Mg5Zn2 [C2/c] by DFT-r2SCAN → volume 20.2 Å³ per atom